Ru2Ba6ON6 (R-3, no. 148) was studied in r²SCAN, where its Ba root mean square displacement (1D RMSD) at 298 K equals 0.109 Å, its Ru root mean square displacement (1D RMSD) at 298 K equals 0.086 Å, its O root mean square displacement (1D RMSD) at 298 K equals 0.106 Å and its N root mean square displacement (1D RMSD) at 298 K equals 0.117 Å.
Within r²SCAN, Bi2PdFeZr2 (I-42d, no. 122) is found to have a Zr root mean square displacement (1D RMSD) at 298 K of 0.073 Å, a Fe root mean square displacement (1D RMSD) at 298 K of 0.072 Å, a Pd root mean square displacement (1D RMSD) at 298 K of 0.072 Å and a Bi root mean square displacement (1D RMSD) at 298 K of 0.071 Å.
Within r²SCAN, ScTaO4 (P21/c) is found to have a Sc root mean square displacement (1D RMSD) at 298 K of 0.069 Å, a Ta root mean square displacement (1D RMSD) at 298 K of 0.061 Å and an O root mean square displacement (1D RMSD) at 298 K of 0.074 Å.
Within r²SCAN, InCa2N (Cmcm, no. 63) is found to have a Ca root mean square displacement (1D RMSD) at 298 K of 0.089 Å, an In root mean square displacement (1D RMSD) at 298 K of 0.146 Å and a N root mean square displacement (1D RMSD) at 298 K of 0.091 Å.
spinel MgRh2O4 (Fd-3m) was studied in r²SCAN, where its Mg root mean square displacement (1D RMSD) at 298 K equals 0.073 Å, its Rh root mean square displacement (1D RMSD) at 298 K equals 0.055 Å and its O root mean square displacement (1D RMSD) at 298 K equals 0.071 Å.
Within r²SCAN, AlNiNd (P-62m, no. 189) is found to have a Nd root mean square displacement (1D RMSD) at 298 K of 0.087 Å, a Ni root mean square displacement (1D RMSD) at 298 K of 0.102 Å and an Al root mean square displacement (1D RMSD) at 298 K of 0.090 Å.
Bi5Fe2O12 (C2/m) was studied in r2SCAN+U, where its Bi root mean square displacement (1D RMSD) at 298 K equals 0.082 Å, its Fe root mean square displacement (1D RMSD) at 298 K equals 0.076 Å and its O root mean square displacement (1D RMSD) at 298 K equals 0.095 Å.
Rb2NaRhF6 (Fm-3m) was studied in r²SCAN, where its Rb root mean square displacement (1D RMSD) at 298 K equals 0.120 Å, its Na root mean square displacement (1D RMSD) at 298 K equals 0.101 Å, its Rh root mean square displacement (1D RMSD) at 298 K equals 0.079 Å and its F root mean square displacement (1D RMSD) at 298 K equals 0.125 Å.
Within r2SCAN+rVV10, rocksalt europium telluride is found to have a Eu root mean square displacement (1D RMSD) at 298 K of 0.105 Å and a Te root mean square displacement (1D RMSD) at 298 K of 0.101 Å.
Within r2SCAN+rVV10, SrAl2Te2Se2 (Cccm) is found to have a Sr root mean square displacement (1D RMSD) at 298 K of 0.144 Å, an Al root mean square displacement (1D RMSD) at 298 K of 0.112 Å, a Te root mean square displacement (1D RMSD) at 298 K of 0.113 Å and a Se root mean square displacement (1D RMSD) at 298 K of 0.118 Å.
Within r²SCAN, Ta2FeB2 (P4/mbm) is found to have a Ta root mean square displacement (1D RMSD) at 298 K of 0.045 Å, a Fe root mean square displacement (1D RMSD) at 298 K of 0.055 Å and a B root mean square displacement (1D RMSD) at 298 K of 0.062 Å.
Within r²SCAN, Ga3Nb2Hf3 (P63/mcm, no. 193) is found to have a Hf root mean square displacement (1D RMSD) at 298 K of 0.066 Å, a Nb root mean square displacement (1D RMSD) at 298 K of 0.061 Å and a Ga root mean square displacement (1D RMSD) at 298 K of 0.071 Å.